Computed values

When Ti on Co's site next to a vacancy of Co in hcp Co [P63/mmc] (in the lowest form on its migration path) is calculated with RPBE, the site-projected magnetic moment at the solute, μ_solute is -0.8 Bohr magnetons and the defect-induced change in total magnetic moment is -5.2 Bohr magnetons.